Computed values

Crystal & Space group & Case & Theory & Remark & Result \\
\hline
dissociation of adsorbed cyclo[C(CH(CH3)2)CH2CH2CH(CH3)CH2CH2] into cyclo[C(CH(CH3)2)CH2CH2CH(CH3)CH2CH]* and H* on Ru(0001) & - & - & harmonic transition-state theory on rev-vdW-DF2 & this method missed its lab check on barriers & log10 of the forward rate coefficient in s⁻¹ at 200 °C 7.9; log10 of the forward rate coefficient in s⁻¹ at 300 °C 8.9; log10 of the forward rate coefficient in s⁻¹ at 400 °C 9.5; log10(k_rev/s⁻¹) at 300 °C, per site at unit coverages 0.4 \\
orthorhombic antipolar ZrO2 (space group No. 61, Pbca) containing calcium on 3.12% of its cation sites and charge-balancing oxygen vacancies on 1.56% of its O sites & - & unstressed, disorder represented by a single Zr31CaO63 quasirandom cell & r2SCAN+rVV10 & - & mean atomic charge of Ca from Bader analysis 1.58 e; mean atomic charge of Zr from Bader analysis 2.69 e; mean atomic charge of O from Bader analysis -1.35 e \\
Si(100)-(2×1):H with one H on each dimer atom & - & etch step (*Ge)(*Si)(*SiH)SiH + HCl(g) → (*Ge)(*SiH)SiHCl + *SiH (HCl breaking the Si-Si back bond; Ge in place of one of the site's Si neighbours), simulation cell with a 1.18 nm² cross-section parallel to the surface & ωB97M-V//r2SCAN+rVV10 & not checked against measurements; other bonds change too & energy change from the separated reactants to the product -0.31 eV \\
interstitial H in amorphous In-Zn-O with an In/Zn atomic ratio of 1/5 & - & avg. over sites & HISS & a learned potential made the glass; not checked against measurements; some of its traps are shallow in r2SCAN, and may ionise in a larger cell & energy difference at charge -1 (hydroxyl next to two trapped electrons minus hydride) 0.00 eV \\
amorphous InGaZnO4 of low density (5.53 g/cm³) & - & O atom (neighbours Ga at 1.81 Å (which has 4 O), Zn at 1.90 Å (4 O), Zn at 1.93 Å (4 O); 3.65 Å from the defect) at an O vacancy holding one H (charge 0; as H on metal; the missing O was bonded to 1 In, 2 Ga and 1 Zn; nearest metals Ga at 1.8 Å, In at 2.5 Å, Ga at 2.6 Å, Zn at 2.6 Å and Zn at 3.3 Å) & HSE06 on r2SCAN geometries & not checked against measurements; a learned potential made the glass; it may ionize in a larger cell; this form is never the stable one in HSE06 & ¹⁷O a_iso -61.6 MHz; principal value of A(¹⁷O) with the smallest magnitude -51.4 MHz; ¹⁷O HFC tensor principal value of intermediate magnitude -51.6 MHz; principal value of A(¹⁷O) with the largest magnitude -81.9 MHz \\
Hf(OiPr)4 adsorbed on α-cristobalite SiO2(101) with 4.9 single silanols per nm² & - & coverage 0.61 per nm², intact & rev-vdW-DF2//r2SCAN+rVV10 & the same calculation in r2SCAN+rVV10 missed its lab check; counts from the monomer, though the vapour can be largely dimers; at best metastable, as a reacted form is lower in r2SCAN+rVV10 & adsorption energy, negative when adsorption is favourable -1.43 eV \\
tetragonal (P42/nmc) ZrO2 with Sr on 3.12% of the cation sites and compensating vacancies on 1.56% of the O sites & - & clamped to the polar phase's (111) plane at +3% biaxial strain, in its own lowest orientation, one quasi-random Zr31SrO63 cell & r2SCAN+rVV10 & this method missed its lab check; the tetragonal cell is distorted, and is tetragonal only on average & ⟨ε^S⟩, static relative permittivity 27.8; static εzz at fixed strain, z along the film normal and the fourfold axis at about 55° to z 26.1; smallest eigenvalue of the static εr tensor at zero strain change 20.5; median principal value of the static relative permittivity tensor, constant strain 26.9; ε_max^S (static, largest principal value) 36.0 \\
Te impurity at the Σ5 (210)[001] symmetric tilt grain boundary in face-centered cubic Cu & - & 1 solute atom per 0.86 nm² & RPBE & the same calculation in r2SCAN missed its lab check & minimum segregation energy over all sites, relative to a substitutional site in bulk Cu (negative if bound) -0.87 eV \\
NH2 on clean GaN(10-10) & - & undissociated, 1.01 molecules/nm² & rev-vdW-DF2//r2SCAN+rVV10 & not checked against measurements & adsorption energy, negative when adsorption is favourable -2.15 eV \\
bare W(110) vs. a-SiO2 (4.1 OH/nm²) & - & initial uptake of RuO4 with no inhibitor, at 10 Pa precursor & transition-state theory on optB88-vdW//r2SCAN+rVV10 (no better than guessing on published processes) & r2SCAN+rVV10 missed its lab check on sticking probabilities; first steps on ideal surfaces, not a film's selectivity; one patch of a glass that a learned potential made; the limits are for a further step that takes 1 s or no time; the slab has a lower form; this approach missed its lab check on selectivity; uptake on W(110) may be too high & lower limit of log10 r_uptake(W(110)) − log10 r_uptake(SiO2) at 150 °C 10.1; lower limit of log10 r_uptake(W(110)) − log10 r_uptake(SiO2) at 250 °C 9.0; lower limit of log10 r_uptake(W(110)) − log10 r_uptake(SiO2) at 350 °C 8.2; maximum log10 ratio of uptake rates, W(110) over SiO2, at 150 °C (upper bound) 22.2; maximum log10 ratio of uptake rates, W(110) over SiO2, at 250 °C (upper bound) 21.1; maximum log10 ratio of uptake rates, W(110) over SiO2, at 350 °C (upper bound) 20.3 \\
a-HfO2 with 6.7 F/nm² & - & reaction Hf(CH3)3* + F* + CH4(g) → Hf(CH3)4* + HF(g) at a top Hf atom (originally bonded to 5 F and 1 O), simulation cell with a 1.19 nm² cross-section parallel to the surface & ωB97M-V//r2SCAN+rVV10 & not checked against measurements; a state may be metastable; one patch of a glass that a learned potential made; the surface is metastable, as it has a lower form & energy of reaction for ligand uptake 3.27 eV \\
gas-phase reaction AsH2(OH) → AsH + H2O & - & - & PBE0-D3(BJ) & not checked against measurements; the products need a change of spin & one-step enthalpic barrier at 298 K 211.7 kJ/mol; ΔS^‡ for one step at 298 K, 1 bar 6 J/(mol K) \\
amorphous In-Zn oxide (In:Zn = 1:2) & - & In atom (bonded to 5 O; 2.70 Å from the defect) at interstitial H (charge +1; as a hydroxyl; nearest metals Zn at 2.4 Å, Zn at 2.6 Å, Zn at 2.6 Å, In at 2.7 Å and Zn at 2.8 Å) & r2SCAN & not checked against measurements; a learned potential made the glass; without the cell's charged background, about 0.2 eV higher per unit of positive charge; with the core hole its sign may differ & initial-state In 1s core-level binding energy shift relative to the In average in the defect-free film 0.24 eV; ΔEB(In 1s, initial state) with respect to the same site in the defect-free cell 0.10 eV \\
bare Mo(110) & - & C atom (in C4H10Ga; bonded to 3 H and C; C-C 1.53 Å) of reacted GaEt3 (split into C4H10Ga (on Mo) and C2H5 (on Mo)), coverage 0.89 per nm² & r2SCAN ΔSCF on r2SCAN+rVV10 geometries & not checked against measurements; other products may be lower & initial-state part of the C 1s shift (relative to C bonded to 3 H and C in gaseous GaEt3, after adding the adsorbate-free surface's work function) 0.81 eV \\
α-Al2O3 & R-3c & Ba on Al's site, charge -1, Ba relaxed off the site, no free-carrier scattering, 1e20 defects/cm³, averaged over directions & HSE06 (partly with r2SCAN force constants) + T-matrix and Boltzmann transport & the same calculation in r2SCAN missed its lab check on dopants that give free carriers; the defect's scattering is probably a little low & κph at T = 200 K 38.2 W/mK; κph at T = 400 K 18.9 W/mK; κph at T = 600 K 13.3 W/mK \\
anatase TiO2 with 1 Ca for Ti and 1 O vacancy in 16 formula units & - & lowest arrangement found, stress-free, space group Pm, the ideal anatase cell's axes a ≤ b & r2SCAN+rVV10 & this method missed its lab check; functionals give different space groups; the cell is polar, so this may be a frozen ferroelectric's response & soft phonon frequency for polarization along a 136 1/cm; polar soft-mode frequency ωSM along b 258 1/cm; wavenumber of the soft transverse optical phonon polarised along c 326 1/cm; relative contribution of the soft mode to the lattice dielectric constant along a 0.17; b-axis soft-mode contribution normalized to the b-axis ionic dielectric constant 0.40; soft-mode fraction of the ionic dielectric constant along c 0.22 \\
HfZrO4 & P2_1, #4 & Si on the Hf site (Si_Hf), chemically ordered alloy, elemental reservoirs (Δμi = 0 for all species) & r2SCAN with HSE06 band edges & not checked against measurements & E_form (EF at midgap) 4.78 eV; energetically most favorable charge state, Fermi level halfway between VBM and CBM 0.00 e \\
aqueous In-N scission with H3PO4 as the etching species (In(OH)2(H2O)-NHIn(OH)2(H2O) cluster for InN) & - & 3 extra explicit H2O, [etchant] = 1 M, incoming ligand coordinates to the metal first & ωB97M-V/C-PCM//B3LYP-D4 & this method missed its lab check; includes the metal's uptake of water; the metal may hold too few waters; forms with a further bridge, which can be much lower, were left out & product-complex free energy at 25 °C, referenced to the free reactants -60.7 kJ/mol \\
Au & Fm-3m, #225 & 1/2⟨110⟩ dislocation of edge character, dislocation with b = 1/2⟨110⟩ lying along ⟨112⟩ in the (111) slip plane, periodic dipole model, 26 Å between cores & r2SCAN on PBEsol geometries & not checked against measurements & dislocation line energy (core + elastic) 0.303 eV/Å \\
surface reaction Ta(NH)Br3(ads) + H(ads) → Ta(NH)Br2(ads) + HBr(ads) on N-terminated ε-TaN(10-11) & - & - & rev-vdW-DF2 & this method puts whole depositions too far uphill & energy change of the surface reaction, each species adsorbed on its own 1.67 eV \\
amorphous In-Zn oxide (In:Zn = 5:1) & - & In atom (bonded to 6 O; to 5 O without the defect; 3.98 Å from the defect) at interstitial H (charge +1; as a hydroxyl; nearest metals In at 2.4 Å, In at 2.5 Å, In at 2.6 Å, In at 2.8 Å and In at 3.3 Å) & r2SCAN & such values missed their lab check, which had only other elements; a learned potential made the glass & C_Q(¹¹⁵In) 256 MHz; asymmetry parameter of the nuclear quadrupole interaction 0.38 \\
wurtzite AlN alloyed with Y at 8.33% of the cation sites & - & 0 GPa, one Al44Y4N48 quasirandom supercell, spatially uniform +P to −P switching through P6_3/mmc & LDA & not checked against measurements & ferroelectric switching barrier 178.2 meV per formula unit; ΔE(reversed − initial), same dopant site occupancy 0.5 meV per formula unit \\
ceria (CeO2) & Fm-3m & In on Ce's site & HSE06 & - & nearest-neighbor In-O distance (charge state +2) 2.12 angstrom; In displacement from the ideal lattice site, charge state +2 0.46 angstrom; nearest-neighbor In-O distance (charge state +1) 2.11 angstrom; In displacement from the ideal lattice site, charge state +1 0.37 angstrom; nearest-neighbor In-O distance (charge state -1) 2.35 angstrom; In displacement from the ideal lattice site, charge state -1 0.00 angstrom \\
bare tungsten(110) & - & reaction Mo(cht)(CO)3 → C10H7MoO3* + H* (by C-H scission; Mo(cht)(CO)3 = tricarbonyl(cycloheptatriene)molybdenum) at a full inhibitor layer of acetylacetone (enol) (bound by Hacac → C5H7O2* + ½ H2; 2.7 per nm²), 1.48 nm² supercell, gas pressure 10 Pa & transition-state theory on optB88-vdW//r2SCAN+rVV10 & not checked against measurements; a product has no bond to the surface, and might desorb; with estimated vibrations & log10 of the site-normalized net reaction rate in s⁻¹ at 150 °C, with competing channels neglected -29.4; log10 of the site-normalized net reaction rate in s⁻¹ at 250 °C, with competing channels neglected -24.7; log10 of the site-normalized net reaction rate in s⁻¹ at 350 °C, with competing channels neglected -21.5 \\